Computed values

Na4CuPdF8 in #2, under biaxial strain of -1.2% in the (001) plane by HSE06 → highest spin moment of any atom 0.815 μB
CdHg4S5 in I-4m2 by PBE → lattice parameter a 4.239 Å, length of lattice vector c 29.87 Å, volumetric mass density 6.651 g cm⁻³, nearest-neighbor distance averaged over all atoms 2.590 Å, shortest S–X distance (X in the first shell) 2.574 Å, largest S–ligand distance in the first coordination shell 2.599 Å
ordered In0.5Ga0.5AlO3 in #8 by PBEsol (remark: without LO-TO splitting) → ω_max(Γ) 791 1/cm
HfTi2NiSi4 in #6, under 10 GPa by PBEsol → DOS at the Fermi level 0.506 states/eV per atom
LiScS2 in #166, under biaxial strain of -1% in the (0001) plane by HSE06 → calculated minimum direct energy gap 3.623 eV
MnFe2Pt3 in #10 by PBE → density of electronic states g(E) within roughly 0.2 eV on either side of the Fermi level 0.639 states/eV per atom, spin polarization P close to the Fermi level -20.47 %, highest spin moment of any atom 3.526 μB
MgZn5O6 in #146 by PBEsol → bulk modulus 141 GPa
ordered Sn1.5Ge0.5SiN4 in #6, +1% strain applied along the [001] axis by PBEsol+D3 → average electron effective mass 0.24 m₀
HfSnTe2Se2, ultrathin sheet by PBE (remark: doubtful) → work function 5.43 eV
Co7Ge2Si2 in #156, +2% (10-10) biaxial strain, out-of-plane dimension fixed by LDA → nearest-neighbor distance averaged over all atoms 2.281 Å, shortest Si–X distance (X in the first shell) 2.230 Å, largest Si–ligand distance in the first coordination shell 2.625 Å
FeMn2CSn in #123, +3% axial strain along [100] at fixed cross-section by CHGNet 0.3.0 (machine-learned potential) → strain energy per atom 4.659 meV per atom, uniaxial stress (tension positive) 4.164 GPa
AuCdSn2 in P-3m1, +3% biaxial strain in the (10-10) plane, other dimensions held by r2SCAN → calculated band gap 0.00 eV
YScGaN3 in #156, +2% axial strain along [11-20] at fixed cross-section by HSE06 → calculated band gap 1.83 eV
ordered GaP0.5As0.5 in #156, under biaxial strain of +1.5% in the (0001) plane by PET-MAD-S 1.6 (machine-learned potential) → strain energy per atom 4.776 meV per atom, mean in-plane stress σ∥ (positive = tensile) 2.327 GPa
W2MoGe3Si3 in Cm, +0.75% biaxial strain in the (001) plane by PBE → atomic volume 14.7 Å3/atom
Y166 in #191, +2.4% strain applied along the [0001] axis by PW91 → net magnetic moment μ 1.04 μB per atom
LaSnScTiO6 in #216 by r2SCAN → ΔEf -3.09 eV per atom
HfNbV2O8 in C2/m by PBE → atomic volume 11.3 Å3/atom
ordered W0.5Mo0.5Te2 in #187, under biaxial strain of -1% in the (0001) plane by rev-vdW-DF2 → strain energy per atom 2.470 meV per atom, mean in-plane stress σ∥ (positive = tensile) -1.549 GPa
ordered Ga0.2Al0.8P0.8As0.2 in #160, under 4 GPa by LDA → atomic volume 19.5 Å3/atom
VSSe in #187, spin-polarized, FM by WC → density of electronic states g(E) within roughly 0.2 eV on either side of the Fermi level 0.519 states/eV per atom, spin polarization P close to the Fermi level -25.11 %, highest spin moment of any atom 0.915 μB
La2ScNbO7 in Ama2 by LDA → volumetric mass density 6.070 g cm⁻³, nearest-neighbor distance averaged over all atoms 2.055 Å, lattice parameter a 7.514 Å, b-axis lattice constant 7.308 Å, length of lattice vector c 10.52 Å, mean Sc-site bond distance (CN = 7) 2.254 Å
Pb8S2Se3Te3 in Pmm2, -1% uniaxial strain along [001] by LDA → atomic volume 28.4 Å3/atom
Be2Ta3 in #127 by LDA → ΔEf -0.15 eV per atom